HSE06 on r²SCAN geometries run on amorphous InGaZnO4 (cooled at 3 K/ps), O atom (bonded to 1 In, 1 Ga and 1 Zn at 1.89 to 2.16 Å), defect-free, quenched sample 8 (remark: such values missed their lab check; a learned potential made the glass; the sign means little, as η is near 1) finished: oxygen-17 quadrupolar coupling C_Q = 4.30 MHz
rev-vdW-DF2 run on reaction Ru(EtCp)(dmpd)* → Ru(cyclo[C(CHCH3)CHCHCHCH])(dmpd)* + H* on Ru(0001) precovered with 5.0 O per nm², 1.59 nm² cell, dmpd: 2,4-dimethylpentadienyl (remark: this method missed its lab check on clean surfaces' barriers; the barrier may be too high, as the path starts above the reactants' lowest state) finished: intrinsic activation energy of the surface step, from the adsorbed reactant = 0.71 eV, transition-state energy relative to that on the clean surface, both referenced to the gas phase = 0.35 eV